When FeCuZn4 (Cmmm) is calculated with r2SCAN, the width of hyperbolic range is 0.00 eV and the mean interband ε2 from 800 to 2500 nm is 19.

We ran r2SCAN+rVV10 shifted to the HSE06 gap on Cs2PbZn2Se4 (C2/m) and found that its refractive index at 589 nm (nearly perpendicular to the ab plane) is 2.58, its refractive index at 589 nm (along b) is 2.68 and its refractive index at 589 nm (at 5° from a) is 2.72.

We ran r2SCAN+U shifted to the HSE06 gap on MnIn2TeO8 (Cmmm) and found that its calculated onset above band gap is 0.23 eV, its onset of direct absorption at 10 per μm is 3.53 eV, its direct absorption at 589 nm is 0.00 per μm and its efficiency of an ideal solar cell 0.5 μm thick by direct absorption is 6.5 %.

We ran r2SCAN+U on Na2CuVF7 (Pnma) and found that its mean electron effective mass is 5.30 m_e.